DFT results

compound & functional & remark & result \\
\hline
K(110) on a Ti-terminated Ti5Si3(0001) (Mn5Si3 structure) substrate & r²SCAN+rVV10 & - & work of interfacial separation per unit area 0.75 J/m2; metal–substrate work of adhesion Wa (not exceeding 2σ_metal) 0.26 J/m2; equilibrium wetting angle θeq 0 degrees; separation between the metal and substrate slabs 2.33 Å \\
Nd2O2Se(01-11)/CdSiAs2(110) interface & r²SCAN+rVV10 & - & interface separation energy 0.66 J/m2; shortest interatomic distance across the interface 1.67 Å; interface dipole -1.08 eV \\
Cu3Au(111) on an AlN(11−20) (wurtzite structure) substrate & r²SCAN+rVV10 & this method failed its lab check & work of interfacial separation per unit area 1.58 J/m2; metal–substrate work of adhesion Wa (not exceeding 2σ_metal) 1.58 J/m2; equilibrium wetting angle θeq 92 degrees \\
BaNiF6(11-20)/NdCuS2(001) interface & r²SCAN+rVV10 & - & interface separation energy 1.61 J/m2; shortest interatomic distance across the interface 2.15 Å; interface dipole 1.61 eV \\
Au(001) on a CeO2(110) (fluorite structure) substrate & r²SCAN+rVV10 & this method failed a lab check: a work of adhesion's change between two substrates & work of interfacial separation per unit area 0.88 J/m2; metal–substrate work of adhesion Wa (not exceeding 2σ_metal) 0.88 J/m2; equilibrium wetting angle θeq 111 degrees \\
TaSe3(10-2)/LaCuO2(01-12) interface & r²SCAN+rVV10 & this method failed a lab check: work of separation & interface separation energy 0.23 J/m2 \\
BeSiN2(010)/CaGe2O5(100) interface & r²SCAN+rVV10 & - & interface separation energy 1.51 J/m2; shortest interatomic distance across the interface 1.66 Å; interface dipole 0.83 eV \\
ScPO4(110)/4H SiC(11-20) interface & r²SCAN+rVV10 & - & interface separation energy 1.20 J/m2; shortest interatomic distance across the interface 1.80 Å; interface dipole -1.05 eV \\
Cu(111) on a V-terminated V3Si(111) (A15 structure) substrate & r²SCAN+rVV10 & - & work of interfacial separation per unit area 3.42 J/m2; metal–substrate work of adhesion Wa (not exceeding 2σ_metal) 3.42 J/m2; equilibrium wetting angle θeq 32 degrees; separation between the metal and substrate slabs 1.90 Å \\
Pd2Si(11-21)/Hf2Ge(112) interface & r²SCAN+rVV10 & - & interface separation energy 3.37 J/m2; shortest interatomic distance across the interface 2.49 Å; work function difference (Pd2Si minus Hf2Ge) 1.84 eV \\
TaRu(101)/ThSe2(100) interface & r²SCAN+rVV10 & this method failed a lab check: work of separation & interface separation energy 1.67 J/m2 \\
Pnma NiSi(001) on C2/c Y2MoO6(110) & r²SCAN+rVV10 & this method failed a lab check: work of separation & interface separation energy 1.02 J/m2 \\
NbAu2(10-11)/Mo3Si(110) interface & r²SCAN+rVV10 & - & interface separation energy 3.99 J/m2; shortest interatomic distance across the interface 2.44 Å; work function difference (NbAu2 minus Mo3Si) 0.90 eV \\
β-W(110)/c-BN(110) interface & r²SCAN+rVV10 & this method failed a lab check: work of separation & interface separation energy 2.98 J/m2 \\
R-3m Pt3Te4(0001) on Pnma Sr2Sn(101) & r²SCAN+rVV10 & this method failed a lab check: work of separation & interface separation energy 1.28 J/m2 \\
NiSi2(110)/Lu2O3(110) interface & r²SCAN+rVV10 & this method failed a lab check: work of separation & interface separation energy 1.61 J/m2 \\
Rb2TeCl6(110)/P2O5(100) interface & r²SCAN+rVV10 & - & interface separation energy 0.21 J/m2; shortest interatomic distance across the interface 2.95 Å; interface dipole -0.13 eV \\
PtF4(100)/AlP(110) interface & r²SCAN+rVV10 & - & interface separation energy 3.21 J/m2; shortest interatomic distance across the interface 1.62 Å; interface dipole 4.32 eV \\
ZrSe2(0001)/RbLaS2(0001) interface & r²SCAN+rVV10 & - & interface separation energy 0.28 J/m2; shortest interatomic distance across the interface 3.33 Å; interface dipole 2.94 eV \\
CuAl2(211)/SrCu2O2(100) interface & r²SCAN+rVV10 & this method failed a lab check: work of separation & interface separation energy 2.18 J/m2 \\
hexagonal CdSe(11-20)/monoclinic HfZrO4(001) [ferroelectric hafnia (100)] interface & r²SCAN+rVV10 & - & interface separation energy 0.64 J/m2; shortest interatomic distance across the interface 2.28 Å; interface dipole -0.41 eV \\
Cr2AlC(0001)/ferroelectric orthorhombic HfO2(210) interface & r²SCAN+rVV10 & this method failed a lab check: work of separation & interface separation energy 1.82 J/m2 \\
P42/nmc Nb4O5(100) on Ia-3 AgSbF6(110) & r²SCAN+rVV10 & this method failed a lab check: work of separation & interface separation energy 3.15 J/m2 \\
SrNb4O6(001)/Ca(100) interface & r²SCAN+rVV10 & - & interface separation energy 1.55 J/m2; shortest interatomic distance across the interface 2.33 Å; work function difference (SrNb4O6 minus Ca) 0.13 eV \\